Simulation summary

| Formula | Space group | Theory | Result |
|---|---|---|---|
| ZnAl2S4 | Pmm2 | r²SCAN | heat of formation -1.14 eV/atom |
| rhombohedral Ca₃F₂O₁₂Sb₄ | R3̄m | r²SCAN | net spin moment 0.00 μ_B/atom |